First-principles data

At the HSE06 on r2SCAN geometries level, an O atom (bonded to 2 Ga and 1 Zn; to 2 Ga and 2 Zn without the defect; 3.59 Å from the defect) at an O vacancy with one H 2.5 Å away (charge -1; as H on metal; the missing O was bonded to 2 Ga and 2 Zn; the metals nearest to the vacant site are Zn at 1.6 Å, Ga at 2.1 Å, Ga at 2.2 Å, Zn at 2.4 Å and Ga at 3.6 Å) in amorphous Ga-Zn-O with Ga:Zn = 2:1 (remark: such values missed their lab check; a learned potential made the glass; metals trap two of the electrons) shows a ¹⁷O QCC (C_Q) of -2.67 MHz. According to r2SCAN with semicore states, an O atom (bonded to 1 In and 3 Zn at 1.99 to 2.14 Å) in amorphous In-Zn-O with In:Zn = 2:1 (defect-free, quenched sample 4) (remark: such values missed their lab check; a learned potential made the glass) has a ¹⁷O QCC (C_Q) of 5.48 MHz. At the r²SCAN level, an O atom (bonded to 1 Ga and 2 Zn; 3.72 Å from the defect) at interstitial H (charge -1; as H on metal; nearest metals Ga at 1.6 Å, Zn at 2.9 Å, Zn at 3.1 Å, Ga at 3.2 Å and Zn at 3.4 Å) in amorphous Ga-Zn-O with Ga:Zn = 1:2 (remark: such values missed their lab check; a learned potential made the glass; usually not the lowest form at this charge; the sign means little, as η is near 1) shows a ¹⁷O QCC (C_Q) of 5.09 MHz and an asymmetry ηQ of the quadrupole coupling tensor of 0.92. According to HSE06 on r2SCAN geometries, an O atom (bonded to 4 In; 3.86 Å from the defect) at an O vacancy (charge 0; the missing O was bonded to 4 In; nearest metals In at 1.7 Å, In at 2.2 Å, In at 2.3 Å, In at 2.6 Å and In at 3.8 Å) in non-crystalline In₂O₃ (remark: such values missed their lab check; a learned potential made the glass; it may ionize in a larger cell; includes a lasting rearrangement of the glass; the sign means little, as η is near 1) has a ¹⁷O QCC (C_Q) of 2.95 MHz. At the r²SCAN level, an O atom (bonded to 2 In and 1 Ga; 3.39 Å from the defect) at interstitial H (charge -1; as a hydroxyl; nearest metals Ga at 2.4 Å, Ga at 2.5 Å, Ga at 2.6 Å, Ga at 2.6 Å and In at 2.8 Å) in amorphous In-Ga-O with In:Ga = 1:2 (remark: such values missed their lab check; a learned potential made the glass; metals trap two of the electrons, and in HSE06 such forms are almost never as stable as charge +1; includes a lasting rearrangement of the glass) shows a ¹⁷O QCC (C_Q) of 3.38 MHz and an asymmetry ηQ of the quadrupole coupling tensor of 0.35. According to LAK on r2SCAN geometries, an O atom (bonded to 1 In and 3 Zn; 3.25 Å from the defect) at an O vacancy (charge +2; the missing O was bonded to 1 In and 3 Zn; nearest metals Zn at 2.1 Å, Zn at 2.3 Å, In at 2.6 Å, Zn at 2.9 Å and Zn at 2.9 Å) in amorphous In-Zn-O with In:Zn = 1:2 (remark: such values missed their lab check; a learned potential made the glass) has a ¹⁷O QCC (C_Q) of -1.87 MHz. At the LAK on r2SCAN geometries level, an O atom (bonded to 1 In and 2 Ga; 2.91 Å from the defect) at interstitial H (charge -1; as a hydroxyl; nearest metals In at 2.6 Å, Zn at 2.6 Å, In at 2.7 Å, Ga at 2.8 Å and Ga at 3.0 Å) in a-InGaZnO (In:Ga:Zn = 3:2:1) (remark: such values missed their lab check; a learned potential made the glass; it may ionize in a larger cell; metals trap two of the electrons, and in HSE06 such forms are almost never as stable as charge +1) shows a ¹⁷O QCC (C_Q) of 3.99 MHz. According to HSE06 on r2SCAN geometries, an O atom (bonded to 2 In and 2 Ga; to 2 In and 1 Ga without the defect; 2.93 Å from the defect) at an O vacancy holding two H (charge 0; as two H on metals; the missing O was bonded to 1 In, 1 Ga and 1 Zn; nearest metals Ga at 1.7 Å, Zn at 2.0 Å, In at 2.6 Å, Zn at 3.0 Å and In at 3.6 Å) in amorphous InGaZnO4 of low density (5.24 g/cm³) (remark: such values missed their lab check; a learned potential made the glass; includes a lasting rearrangement of the glass; the sign means little, as η is near 1) has a ¹⁷O QCC (C_Q) of 2.54 MHz.